First-principles data

Crystal & Symmetry & Case & Method & Average nearest-neighbor distance [angstrom] & Slab thickness d between the centres of the outermost atoms [angstrom] & Minimum interatomic distance [angstrom] \\
\hline
trigonal PdNiAuIn$_2$ & #156 & (11$\bar{2}$0) surface, film 6.5 angstroms in thickness & r2SCAN meta-GGA & 2.639 & 4.611 & 2.510 \\
tetragonal RbIn$_4$I$_5$ & #87 & (1 0 0) surface, film 10.9 angstroms in thickness & HSE06 hybrid DFT & 3.321 & 9.872 & 3.203 \\
Mg2Pd3Sb & P-3m1 & (11-20) surface, 4.5 Å film & r2SCAN meta-GGA & 2.676 & 2.506 & 2.651 \\
orthorhombic Sc$_2$IrCoGa$_4$ & #38 & (0 1 0) surface, film 4.1 angstroms in thickness & r2SCAN meta-GGA & 2.437 & 2.617 & 2.309 \\